At the HSE06, as a correction to r2SCAN+rVV10 level, the (110) surface of chalcopyrite CuGaTe2 (space group I-42d) shows an ionization potential from the HSE06 hybrid functional of 5.14 eV and an electron affinity χ of the lowest-energy surface calculated with HSE06 of 3.74 eV.
At the HSE06, as a correction to r2SCAN+rVV10 level, the (100) facet of Rb4NaCuO3 (rubidium sodium copper oxide) (space group Immm) (remark: the crystal distorts in a learned potential) shows an ionization potential from the HSE06 hybrid functional of 1.93 eV and an electron affinity χ of the lowest-energy surface calculated with HSE06 of -0.55 eV.
According to HSE06, as a correction to r2SCAN+rVV10, the (01-12) surface of delafossite CuGaO2 (space group R-3m) has an ionization potential from the HSE06 hybrid functional of 5.79 eV and an electron affinity χ of the lowest-energy surface calculated with HSE06 of 3.30 eV.
At the HSE06, as a correction to r2SCAN level, the (100) surface of Mg2GeS4 (space group Pnma) (against: water) shows an ionization potential from the HSE06 hybrid functional of 7.62 eV and a HSE06 electron affinity of 4.13 eV.
According to HSE06, as a correction to r2SCAN, the (001) ordered CaHf0.5Zr0.5O3 surface (space group P2_1/c) (against: GaAs) (remark: from the mean of two faces 1.4 eV apart; about 1.2 eV more on a face of like energy) has an ionization potential from the HSE06 hybrid functional of 6.34 eV and a HSE06 electron affinity of 0.46 eV.
At the HSE06, as a correction to r2SCAN+rVV10 level, the (0001) CdSb2O6 surface (space group P-31m) shows an ionization potential from the HSE06 hybrid functional of 8.37 eV and an electron affinity χ of the lowest-energy surface calculated with HSE06 of 4.80 eV.
At the HSE06, as a correction to r2SCAN level, the (0001) surface of KY2AgO4 (space group P-3m1) (against: InP) (remark: about 3.5 eV more on a face of like energy) shows an ionization potential from the HSE06 hybrid functional of 1.61 eV and a HSE06 electron affinity of -2.68 eV.
At the HSE06, as a correction to r2SCAN+rVV10 level, the (001) GeAsS3F surface (space group C2/m) (remark: about 2.6 eV less on a face of like energy) shows an ionization potential from the HSE06 hybrid functional of 8.29 eV and a HSE06 electron affinity of 5.34 eV.
According to HSE06, as a correction to r2SCAN+rVV10, the (001) facet of GaV5F24 (gallium vanadium fluoride) (space group P-1) has an ionization potential from the HSE06 hybrid functional of 10.41 eV and an electron affinity χ of the lowest-energy surface calculated with HSE06 of 8.35 eV.
At the HSE06, as a correction to r2SCAN+rVV10 level, the (001) Cs3Li2CuSeS2 surface (space group Pmma) shows an ionization potential from the HSE06 hybrid functional of 2.99 eV and an electron affinity χ of the lowest-energy surface calculated with HSE06 of 0.09 eV.
According to HSE06, as a correction to r2SCAN+rVV10, the (001) HgIF surface (space group P2_1/m) (remark: about 1.1 eV more on a face of like energy) has an ionization potential from the HSE06 hybrid functional of 6.54 eV and an electron affinity χ of the lowest-energy surface calculated with HSE06 of 4.79 eV.
At the HSE06, as a correction to r2SCAN+rVV10 level, the (001) surface of Mn4O4(HF)2(H5O2)(OH)4F5 (space group P-1) (remark: from the mean of two faces 0.4 eV apart) shows an ionization potential from the HSE06 hybrid functional of 8.98 eV and an electron affinity χ of the lowest-energy surface calculated with HSE06 of 6.34 eV.
According to HSE06, as a correction to r2SCAN, the (104) LiBa3TeF5 surface (space group P4/nmm) has an ionization potential from the HSE06 hybrid functional of 4.32 eV and a HSE06 electron affinity of 0.83 eV.
According to HSE06, as a correction to r2SCAN+rVV10, the (11-20) barium diselenide surface (space group P6_3/mmc) (atoms: as cut) has an ionization potential from the HSE06 hybrid functional of 4.73 eV and a HSE06 electron affinity of 2.28 eV.
At the HSE06, as a correction to r2SCAN+rVV10 level, the (001) surface of LiTlBa2Mg4W2O8(PO4)4 (space group C2) (against: water) shows an ionization potential from the HSE06 hybrid functional of 10.55 eV and a HSE06 electron affinity of 6.51 eV.
According to HSE06, as a correction to r2SCAN, the (100) orthorhombic LuAP surface (against: InP) (remark: about 0.6 eV less on a face of like energy) has an ionization potential from the HSE06 hybrid functional of 7.80 eV and a HSE06 electron affinity of 0.06 eV.
At the HSE06, as a correction to r2SCAN+rVV10 level, the (001) surface of KMgAs (space group P4/nmm) shows an ionization potential from the HSE06 hybrid functional of 2.29 eV and an electron affinity χ of the lowest-energy surface calculated with HSE06 of 0.27 eV.
According to HSE06, as a correction to r2SCAN, the (110) pseudobrookite Sc2TiO5 surface (against: GaAs) has an ionization potential from the HSE06 hybrid functional of 7.41 eV and a HSE06 electron affinity of 2.48 eV.
At the HSE06, as a correction to r2SCAN level, the (001) surface of CdZn7P16 (space group C2) shows an ionization potential from the HSE06 hybrid functional of 4.81 eV and a HSE06 electron affinity of 2.76 eV.
According to HSE06, as a correction to r2SCAN+rVV10, the (101) facet of Li3TlF6 (lithium thallium fluoride) (space group P2_1/c) (remark: about 0.5 eV less on a face of like energy) has an ionization potential from the HSE06 hybrid functional of 10.33 eV and a HSE06 electron affinity of 4.90 eV.
At the HSE06, as a correction to r2SCAN+rVV10 level, the (11-20) Cs2NaLi4SbTe2 surface (space group R3m) (remark: a learned potential puts a cut that couldn't be used 0.08 J/m² lower) shows an ionization potential from the HSE06 hybrid functional of 3.37 eV and an electron affinity χ of the lowest-energy surface calculated with HSE06 of 1.59 eV.
According to HSE06, as a correction to r2SCAN+rVV10, the (10-12) surface of TlGeAsO6 (space group P-31c) has an ionization potential from the HSE06 hybrid functional of 9.14 eV and a HSE06 electron affinity of 6.64 eV.
According to HSE06, as a correction to r2SCAN+U, the (11-20) facet of Ca3MoO6 (calcium molybdenum oxide) (space group R3) (against: GaAs) (remark: a learned potential puts a cut that couldn't be used 0.14 J/m² lower) has an ionization potential from the HSE06 hybrid functional of 7.30 eV and a HSE06 electron affinity of 3.18 eV.
According to HSE06, as a correction to r2SCAN+rVV10, the (010) AsP3S6 surface (space group P-1) (against: water) has an ionization potential from the HSE06 hybrid functional of 6.43 eV and a HSE06 electron affinity of 3.50 eV.
At the HSE06, as a correction to r2SCAN+rVV10 level, the (011) RbNaTeO3 surface (space group P2_1/c) (against: Si) shows an ionization potential from the HSE06 hybrid functional of 5.48 eV and a HSE06 electron affinity of 0.64 eV.
At the HSE06, with the vacuum from r2SCAN+rVV10 level, the (001) thallium trichloride surface (space group C2/m) shows an ionization potential from the HSE06 hybrid functional of 8.91 eV and an electron affinity χ of the lowest-energy surface calculated with HSE06 of 5.61 eV.
According to HSE06, as a correction to r2SCAN+rVV10, the (011) facet of MnSnO4 (manganese tin oxide) (space group P2_1/c) has an ionization potential from the HSE06 hybrid functional of 8.65 eV and an electron affinity χ of the lowest-energy surface calculated with HSE06 of 6.03 eV.
According to HSE06, as a correction to r2SCAN+rVV10, the (001) In3O2(OH)4F surface (space group P2_1) has an ionization potential from the HSE06 hybrid functional of 8.71 eV and an electron affinity χ of the lowest-energy surface calculated with HSE06 of 5.56 eV.
According to HSE06, as a correction to r2SCAN+rVV10, the (001) CsKLiCuTe2 surface (space group P-4m2) has an ionization potential from the HSE06 hybrid functional of 1.69 eV and an electron affinity χ of the lowest-energy surface calculated with HSE06 of -0.24 eV.
At the HSE06, as a correction to r2SCAN+rVV10 level, the (010) LiAl3As2S2 surface (space group Pmc2_1) (against: water) shows an ionization potential from the HSE06 hybrid functional of 5.25 eV and a HSE06 electron affinity of 2.64 eV.
According to HSE06, as a correction to r2SCAN+rVV10, the (110) facet of FeHfTe (iron hafnium telluride) (space group F-43m) (atoms: as cut) has an ionization potential from the HSE06 hybrid functional of 4.21 eV and a HSE06 electron affinity of 2.38 eV.
According to HSE06, as a correction to r2SCAN+rVV10, the (100) Cs4Ca3As2S2 surface (space group Cccm) has an ionization potential from the HSE06 hybrid functional of 2.79 eV and an electron affinity χ of the lowest-energy surface calculated with HSE06 of 0.10 eV.